Q: What does r²SCAN ΔSCF on r²SCAN+rVV10 geometries give for an N atom (in C6H19HfN4; bonded to 2 C and Hf; one of 2 alike) of the adsorbed product of the step N-Hf(NEtMe)3* + N2H4 → N-Hf(NEtMe)2(NHNH2)* + HNEtMe (earlier: Hf(NEtMe)4 binds at N-H and loses NEtMe as HNEtMe) on β-Si3N4(0001) termination carrying 6.0 NH2 + 6.0 NH per nm² (coverage 0.67 per nm²) (remark: its lab check passed, but had no case like this; the product may have lower forms)?
A: The core-level N 1s binding energy (from the vacuum level of the adsorbate-free surface, calibrated to one measured line) is 401.20 eV, the core-level N 1s binding-energy shift (relative to the substrate's own line) is 0.78 eV, the initial-state part of the N 1s shift (relative to the substrate's own line) is 0.48 eV and the final-state (screening) part of the N 1s shift (relative to the substrate's own line) is 0.30 eV.